Computed values

We ran rev-vdW-DF2 on SiH3Cl adsorbed on Si-terminated MnP-type RhSi(011) (axes b < a < c) precovered with 4.4 CH2CHCH2 per nm² (lateral cell area: 1.58 nm²) (remark: this method missed its lab check on clean surfaces; an adsorbed state may be short-lived) and found that its adsorbate binding energy (negative = attractive) is -0.33 eV.
When Ir(Me-amd)(CO)2 adsorbed on Ir(111) precovered with 23.0 B per nm² (1.61 nm² cell, Me-amd: N,N'-dimethylacetamidinate) is calculated with r²SCAN+rVV10//rev-vdW-DF2 (remark: the same calculation in rev-vdW-DF2 missed its lab check on clean surfaces; the layer has a lower arrangement that the search missed; the search may have missed a lower arrangement of the layer), the adsorbate binding energy (negative = attractive) is -3.36 eV.
We ran r²SCAN+rVV10 on AlMe2(OiPr) adsorbed on Si(111), with one Cl on each top Si atom (coverage 0.87 per nm², intact) (remark: not checked against measurements; counts from the monomer, though the vapour can be largely dimers; at best metastable, as a reacted form is lower in r2SCAN+rVV10) and found that its electronic adsorption energy ΔE_ads, exothermic negative is -0.49 eV.
We ran r²SCAN+rVV10//rev-vdW-DF2 on H2O adsorbed on Rh(211) precovered with 7.5 O per nm² (1.07 nm² cell) (remark: the same calculation in rev-vdW-DF2 missed its lab check on clean surfaces; the slab's lower magnetic state isn't used) and found that its adsorbate binding energy (negative = attractive) is -0.69 eV and its ΔΔE_ads vs. clean surface (positive = weaker binding) is 0.11 eV.
When SiH3 adsorbed on bare monoclinic HfO2(-111) (coverage 0.76 per nm², intact) is calculated with HSE06-D3//r²SCAN+rVV10 (remark: not checked against measurements), the electronic adsorption energy ΔE_ads, exothermic negative is -1.63 eV.
When Me3SiCl/Ru(10-10) (clean surface) (adsorbed without dissociation, 1.09/nm²) is calculated with vdW-DF2 (remark: the same calculation in r2SCAN+rVV10 missed its lab check; at best metastable, as a reacted form is lower in r2SCAN+rVV10), the electronic adsorption energy ΔE_ads, exothermic negative is -0.65 eV.
When CH3CHCHC(CH3)O on the θ-CuAl2(101) surface terminated by Al and Cu is calculated with optB88-vdW//rev-vdW-DF2 (remark: the same calculation in rev-vdW-DF2 missed its lab check), the adsorbate binding energy (negative = attractive) is -1.84 eV and the formation energy referenced to gas-phase CH4, H2O and H2 is 3.47 eV.
We ran HSE06-D3//r²SCAN+rVV10 on NF3 adsorbed on bare In0.5Ga0.5As(110) (coverage 0.69 per nm², intact) (remark: the same calculation in r2SCAN+rVV10 missed its lab check; the alloy is an ordered stand-in; at best metastable, as a reacted form is lower in r2SCAN+rVV10) and found that its electronic adsorption energy ΔE_ads, exothermic negative is -0.21 eV.
When PtF6 adsorbed on Si-terminated PtSi(011) (axes b < a < c) precovered with 3.8 N(CH3)2 per nm² (lateral cell area: 1.58 nm²) is calculated with rev-vdW-DF2 (remark: this method missed its lab check on clean surfaces; includes a transfer of charge that depends on the cell, and is probably overstated; an adsorbed state may be short-lived; only a state on top of the layer, and a chemisorbed one may have been missed), the adsorbate binding energy (negative = attractive) is -3.67 eV.
When TaCl5 adsorbed on GaN(0001), with OH on three in four of the top Ga atoms and H2O on the rest (coverage 0.95 per nm², intact) is calculated with rev-vdW-DF2//r²SCAN+rVV10 (remark: not checked against measurements; the slab has an unscreened polarization field; the surface is metastable, as it has a lower form; a bond of the surface opens), the electronic adsorption energy ΔE_ads, exothermic negative is -1.65 eV.
When Zr(NEtMe)4 adsorbed on Ge(100)-(2×1), with one Cl on each dimer atom (adsorbed without dissociation, 0.39/nm²) is calculated with RPBE-D3//r²SCAN+rVV10 (remark: not checked against measurements; the gap nearly closes, so it's sensitive to the cell and method; at best metastable, as a reacted form is lower in r2SCAN+rVV10), the electronic adsorption energy ΔE_ads, exothermic negative is -0.69 eV.
We ran RPBE-D3//r²SCAN+rVV10 on MoO2Cl2 on AlN(10-10) with every surface Al bonded to one F and every surface N bonded to one H (adsorbed without dissociation, 1.08/nm²) (remark: not checked against measurements) and found that its electronic adsorption energy ΔE_ads, exothermic negative is -0.64 eV.
When H2O2 adsorbed on Mo(110) precovered with 4.5 N(CH3)2 per nm² (1.12 nm² cell) is calculated with optB88-vdW//rev-vdW-DF2 (remark: the same calculation in rev-vdW-DF2 missed its lab check on clean surfaces), the adsorbate binding energy (negative = attractive) is -0.40 eV.
We ran optB88-vdW//rev-vdW-DF2 on Al(C2H5)2F(ads) on RuAl(110) with Al/Ru termination (remark: the same calculation in rev-vdW-DF2 missed its lab check) and found that its adsorbate binding energy (negative = attractive) is -2.01 eV and its formation energy ΔE_f with respect to solid aluminum and gaseous CH4, HF and H2 is -0.75 eV.
We ran r²SCAN+rVV10//rev-vdW-DF2 on CH3NC(CH3)NCH2 on η2-CuAl(001) with mixed Al/Cu termination (cell axes ordered b < c < a) (remark: the same calculation in rev-vdW-DF2 missed its lab check) and found that its adsorbate binding energy (negative = attractive) is -3.79 eV and its formation energy referenced to gas-phase CH4, NH3 and H2 is 3.13 eV.
When a SiCl4 adsorbate on Si-terminated Mo3Si(110) bearing 4.4 Cl atoms nm⁻² (lateral cell area: 1.35 nm²) is calculated with rev-vdW-DF2 (remark: this method missed its lab check on clean surfaces), the adsorbate binding energy (negative = attractive) is -0.51 eV.
When Cl(ads) on CoSi2(111) (Si termination, PF3 precoverage 1.8 nm⁻²) (lateral cell area: 1.12 nm²) is calculated with rev-vdW-DF2 (remark: this method missed its lab check on clean surfaces), the adsorbate binding energy (negative = attractive) is -3.17 eV and the ΔΔE_ads vs. clean surface (positive = weaker binding) is 0.05 eV.
We ran rev-vdW-DF2 on CH3CHCHC(CH3)O/Ni2Al3(10-11) (Al-terminated) (remark: this method missed its lab check) and found that its adsorbate binding energy (negative = attractive) is -3.18 eV and its formation energy referenced to gas-phase CH4, H2O and H2 is 2.22 eV.
When AlH3(N(CH3)3) adsorbed on Al-terminated D023-ZrAl3(110) is calculated with optB88-vdW//rev-vdW-DF2 (remark: the same calculation in rev-vdW-DF2 missed its lab check; some starts fell apart, so it may be short-lived), the adsorbate binding energy (negative = attractive) is -1.66 eV and the formation energy ΔE_f with respect to solid aluminum and gaseous CH4, NH3 and H2 is 0.73 eV.
We ran rev-vdW-DF2//r²SCAN+rVV10 on acetylacetone (enol) adsorbed on 4H-SiC(000-1), with one H on each top C atom (coverage 1.02 per nm², intact) (remark: not checked against measurements) and found that its electronic adsorption energy ΔE_ads, exothermic negative is -0.46 eV.
We ran rev-vdW-DF2 on the ethanethiol/Nb(110) adsorption system with a bare substrate surface (adsorbed without dissociation, 0.81/nm²) (remark: the same calculation in r2SCAN+rVV10 missed its lab check; at best metastable, as a reacted form is lower in r2SCAN+rVV10) and found that its electronic adsorption energy ΔE_ads, exothermic negative is -1.60 eV.
We ran optB88-vdW//rev-vdW-DF2 on AlH(CH3)2 adsorbed on Al-terminated Al3Ti(110) precovered with 3.6 N(CH3)2 per nm² (1.4 nm² cell) (remark: the same calculation in rev-vdW-DF2 missed its lab check on clean surfaces; the layer rearranges into a higher form than its reference, and a lower one may exist; an adsorbed state may be short-lived; it may split as it lands) and found that its adsorbate binding energy (negative = attractive) is -1.25 eV.
We ran RPBE//rev-vdW-DF2 on atomic I adsorbed on Si-terminated tetragonal WSi2(112) precovered with 14.5 Si per nm² (1.24 nm² cell) (remark: the same calculation in rev-vdW-DF2 missed its lab check on clean surfaces; the search may have missed a lower arrangement of the layer) and found that its adsorbate binding energy (negative = attractive) is -2.23 eV and its ΔΔE_ads vs. clean surface (positive = weaker binding) is 0.12 eV.
We ran HSE06-D3//r²SCAN+rVV10 on GeH4 on hydroxyl-covered rutile SnO2 (110) with μ1-OH and bridging OH densities of 4.7 and 4.7 nm⁻², respectively (adsorbed without dissociation, 0.78/nm²) (remark: not checked against measurements; depends on the slab's thickness) and found that its electronic adsorption energy ΔE_ads, exothermic negative is -0.31 eV.
When SiH3CH3 adsorbed on Si-terminated NbSi2(10-12) precovered with 13.7 Si per nm² (1.53 nm² cell) is calculated with r²SCAN+rVV10//rev-vdW-DF2 (remark: the same calculation in rev-vdW-DF2 missed its lab check on clean surfaces; the layer has a lower arrangement that the search missed), the adsorbate binding energy (negative = attractive) is -0.36 eV.
When the MoI4 adsorbate on a tetragonal MoSi2(112) slab with Si termination and a pre-existing Mo adlayer of 19.4 atoms nm⁻² (lateral cell area: 1.24 nm²) is calculated with r²SCAN+rVV10//rev-vdW-DF2 (remark: the same calculation in rev-vdW-DF2 missed its lab check on clean surfaces; the surface itself rearranges; the layer rearranges into a lower form than its reference; an adsorbed state may be short-lived; it may split as it lands), the adsorbate binding energy (negative = attractive) is -8.98 eV.